First-principles data

[r2SCAN+D4] GeP [Cmmm]: formation energy per atom = 0.2 eV/atom; vs experiment: GeP (C2/m): formation enthalpy = -21 kJ/mol, or -0.109 eV/atom (298.15 K)